Computed values

B2CoMnO6 in R-3
functional: r2SCAN+U
maximum atomic magnetic moment μ_max: 2.65 μB
magnetic polarization J: 0.00 T
ferromagnetic stabilization energy relative to the lowest competing magnetic order: -11 meV per magnetic atom

Tl3W2Cl9 in R3m
functional: r2SCAN+U
maximum atomic magnetic moment μ_max: 1.81 μB
magnetic polarization J: 0.00 T
ferromagnetic stabilization energy relative to the lowest competing magnetic order: -90 meV per magnetic atom

MnF4 in Cmce
functional: r2SCAN+rVV10
maximum atomic magnetic moment μ_max: 2.28 μB
magnetic polarization J: 0.00 T
ferromagnetic stabilization energy relative to the lowest competing magnetic order: -10.5 meV per magnetic atom

AuMnSe4 in P2/m
functional: DFT (r2SCAN)
remark: the magnetic order is undecided
maximum atomic magnetic moment μ_max: 3.96 μB
magnetic polarization J: 0.33 T
magnitude of the spin polarization at the Fermi level: 94 %
ferromagnetic stabilization energy relative to the lowest competing magnetic order: 2 meV per magnetic atom

Hg2MnUO6 in C2
functional: r2SCAN+U
maximum atomic magnetic moment μ_max: 4.15 μB
magnetic polarization J: 0.00 T
ferromagnetic stabilization energy relative to the lowest competing magnetic order: -5 meV per magnetic atom

Cl3V in R-3
functional: DFT (PBE)
maximum atomic magnetic moment μ_max: 1.75 μB
magnetic polarization J: 0.21 T
magnitude of the spin polarization at the Fermi level: 100 %
ferromagnetic stabilization energy relative to the lowest competing magnetic order: 0.0 meV per magnetic atom

F6MoTc in P4/mmm
functional: r2SCAN+U
maximum atomic magnetic moment μ_max: 1.72 μB
magnetic polarization J: 0.00 T

NaCo3O6 in Cmcm
functional: r2SCAN+U
maximum atomic magnetic moment μ_max: 1.04 μB
magnetic polarization J: 0.00 T
ferromagnetic stabilization energy relative to the lowest competing magnetic order: -17 meV per magnetic atom